Computed values

reactant complex of the gas-phase ligand exchange Rh(Me-amd)(CO)2 + SiH2Cl2 → RhCl(CO)2 + SiH2ClN(C(CH3)(NCH3))(CH3), singlet; Me-amd: N,N'-dimethylacetamidinate by ωB97X-D3(BJ) => scissile Rh–N bond distance 2.07 Å, Mayer bond order of the Rh–N bond broken in the reaction 0.82, scissile Si–Cl bond distance 2.06 Å, Mayer bond order of the Si–Cl bond broken in the reaction 1.10, r(Rh–Cl) for the bond made in the reaction 4.88 Å, Mayer bond order of the new Rh–Cl bond made by the reaction 0.00